Simulation summary

compound  symmetry  method  static ε_r
CsAgF3  I4/mcm  PBEsol+U  9.9
RuOF3  No. 19  r2SCAN and HSE06  9.5